crystal; symmetry; method; result
MoNiPt6 intermetallic; C2/m; r2SCAN; "average Mo Bader charge 1.32 e; average Ni Bader charge 0.51 e; average Pt Bader charge -0.31 e"
ScIr4Ge2; P42/mnm; r2SCAN; "average Sc Bader charge 1.71 e; average Ir Bader charge -0.61 e; average Ge Bader charge 0.37 e"
zirconium iridium bismuth arsenide (Zr2Ir2BiAs); Pm; r2SCAN; "average Zr Bader charge 1.71 e; average Ir Bader charge -1.48 e; average Bi Bader charge -0.04 e; average As Bader charge -0.41 e"
Pa2O4F; R-3m; r2SCAN; "average Pa Bader charge 2.90 e; average O Bader charge -1.26 e; average F Bader charge -0.76 e"
Ti6RhZn5; Immm; r2SCAN; "average Ti Bader charge 1.18 e; average Rh Bader charge -1.96 e; average Zn Bader charge -1.02 e"
K4ZnBi2 intermetallic; C2221; r2SCAN+rVV10; "average K Bader charge 0.74 e; average Zn Bader charge -0.16 e; average Bi Bader charge -1.40 e"
NaLiTl2Te2; Ibam; r2SCAN+rVV10; "average Na Bader charge 0.82 e; average Li Bader charge 0.88 e; average Tl Bader charge 0.37 e; average Te Bader charge -1.22 e"
C4H9Br2NO2; P212121; r2SCAN+rVV10; "average C Bader charge 0.59 e; average H Bader charge 0.23 e; average O Bader charge -1.20 e; average N Bader charge -1.15 e; average Br Bader charge -0.44 e"
CsIn3; I-4m2; r2SCAN; "average Cs Bader charge 0.70 e; average In Bader charge -0.23 e"
Pt2NbGe; Pmma; r2SCAN; "average Pt Bader charge -0.78 e; average Nb Bader charge 1.38 e; average Ge Bader charge 0.18 e"
SrNiPd2In4 intermetallic; R-3m; r2SCAN; "average Sr Bader charge 1.38 e; average Ni Bader charge -0.31 e; average Pd Bader charge -0.83 e; average In Bader charge 0.15 e"
FeCm2SbO7; Imma; r2SCAN+U; "average Fe Bader charge 1.96 e; Bader partial charge averaged over Cm sites 2.14 e; average Sb Bader charge 3.06 e; average O Bader charge -1.33 e"
LaAg2PuO2Se2; P4mm; r2SCAN; "average Ag Bader charge 0.25 e; average La Bader charge 2.05 e; average Pu Bader charge 2.03 e; average O Bader charge -1.33 e; average Se Bader charge -0.95 e"
Ba5YSe6; C2/m; r2SCAN+rVV10; "average Ba Bader charge 1.37 e; average Y Bader charge 1.94 e; average Se Bader charge -1.46 e"
sodium telluride (Na2Te); Fm-3m; r2SCAN+rVV10; "average Na Bader charge 0.82 e; average Te Bader charge -1.65 e"
ScAuZn4; P6/mmm; r2SCAN; "average Sc Bader charge 1.52 e; average Au Bader charge -1.04 e; average Zn Bader charge -0.12 e"